{"formula": "YPd9In2", "sg": "P4/mmm", "xc": "r2SCAN meta-GGA", "formation energy [eV/atom]": -0.6}
{"formula": "BaPt(SO4)2", "sg": "C2/m", "xc": "r2SCAN meta-GGA", "average QTAIM atomic volume of Ba [Å^3]": 24.6, "average QTAIM atomic volume of Pt [Å^3]": 23.3, "average QTAIM atomic volume of S [Å^3]": 3.6, "average QTAIM atomic volume of O [Å^3]": 15.7}
{"formula": "BaPdScS3", "sg": "Cmcm", "xc": "r2SCAN meta-GGA", "D(EF) [per eV per atom]": 0.60}
{"formula": "La5Y3S8", "sg": "R-3m", "xc": "r2SCAN meta-GGA", "ratio of absorption cross-section to particle volume for a small sphere suspended in water at wavelengths of 400 to 700 nm [μm²/μm³]": 55, "ratio of absorption cross-section to particle volume for a small sphere suspended in water at wavelengths of 700 to 1350 nm [μm²/μm³]": 6.6}